Calculated properties

Task: estimate the r2SCAN+rVV10 result for a free-standing (001) slab of monoclinic (P21/c) Hf0.5Zr0.5O2 with 6 cation layers (Hf and Zr in alternate planes, at +3% biaxial strain, bare) (remark: not checked against measurements).
Answer: average bond distance in metal layer 1 counting inward from the surface (mean of top and bottom) 2.058 Å, average bond distance in metal layer 2 counting inward from the surface (mean of top and bottom) 2.117 Å and average bond distance in metal layer 3 counting inward from the surface (mean of top and bottom) 2.140 Å

Task: estimate the r2SCAN+rVV10 result for a free-standing (001) slab of monoclinic (P21/c) ZrO2 with 6 cation layers (with 2 H2O taken up on each face per 27 Å² cell) (remark: not checked against measurements).
Answer: average bond distance in metal layer 1 counting inward from the surface (mean of top and bottom) 2.147 Å, average bond distance in metal layer 2 counting inward from the surface (mean of top and bottom) 2.140 Å and average bond distance in metal layer 3 counting inward from the surface (mean of top and bottom) 2.142 Å